First-principles data

compound  symmetry  system  functional  order–disorder transition temperature from an MLIP-based cluster expansion [K]  onset temperature of the fully disordered phase (ML-potential cluster expansion) [K]  antisite concentration at 1000 K from a cluster expansion fitted to a machine-learned potential [%]  E_ord (MLIP-CE) [meV/atom]
Au3 Y1 Zn2  P-3m1, no. 164  pair: Au Zn  PET-MAD, in a cluster expansion on structures that the potential relaxed and DFT didn't  1200  1320  12.4  58
Heusler Ru2HfSn  -  pair: Hf Sn  PET-MAD, in a cluster expansion on structures that the potential relaxed and DFT didn't  3370  3710  0.0  109